First-principles data

CrCu2ZnN (space group P4/mmm) / SevenNet-0 (machine-learned potential) / energy of formation 0.0 eV per atom
B1 Ga2 In1 Sb4 (space group R3m, no. 160) / PET-OMat-S (machine-learned potential) / energy of formation 0.2 eV per atom
BaCoF6 (space group R-3m) / r2SCAN+rVV10 / energy of formation -2.8 eV per atom
Ba1 O3 Pd1 (space group P6₃/mmc, no. 194) / r²SCAN / energy of formation -1.6 eV per atom
Hg1 Mg1 S2 (space group P3m1, no. 156) / HSE / energy of formation -0.9 eV per atom
C₁₄H₁₂N₂O₄ (space group P1̄, no. 2) / LDA (remark: doubtful: it includes the strain energy of another functional's geometry) / energy of formation -0.4 eV per atom
C₅H₅NO₃ (space group P1̄, no. 2) / HSE06+D3(BJ) (remark: doubtful: it includes the strain energy of another functional's geometry) / energy of formation -0.4 eV per atom
O4 Ru1 Ta1 (space group P2/c, no. 13) / SevenNet-l3i5 (machine-learned potential) / energy of formation -1.9 eV per atom